Calculated properties

With r2SCAN+rVV10, we obtain for a surface Si atom (bonded to 4 Ni and Si, and to C of the adsorbate; 0.1 Å above the adsorbate-free surface's top heavy atom; one of 2 alike) beside intact adsorbed thiophene on clean NiSi(010) surface (indexed in Pnma with b as the shortest axis) (adsorbate coverage of 0.89 per nm²) (remark: the thin slab distorts; the surface is metastable, as it has a lower form) a minimum bond distance r_min(Si–Ni) of 2.28 angstrom, a longest Si–Ni bond of 2.42 angstrom, a Si–Si bond length of 2.46 angstrom and a Si(surface)-C(adsorbate) bond distance of 1.95 angstrom.